Computed values

When Ga₃BP₃Bi [Amm2] is calculated with r²SCAN+D3(BJ), the E_form is -0.2 eV/atom.

When Ga2SbS4 [I4/m] is calculated with HSE06, the E_form is -0.5 eV/atom.

We ran PET-MAD-S 1.6+D3(BJ) (machine-learned potential) on Cs₃GaF₆ [P1̄] and found that its E_form is -3.1 eV/atom.

We ran PBEsol on MgSnPAs [Cc] and found that its E_form is -0.3 eV/atom.

We ran HSE06 on Pd₅Zn [Cmmm] and found that its E_form is -0.3 eV/atom.

We ran HSE06 on Lu₄HfZrN₆ [C2/m] and found that its E_form is -1.9 eV/atom.

We ran LDA on ZrTiLiIn [P4mm] (remark: doubtful: it includes the strain energy of another functional's geometry) and found that its E_form is 0.0 eV/atom.

We ran optB88-vdW on HgZn₂Te₃ [Imm2] and found that its E_form is -0.3 eV/atom.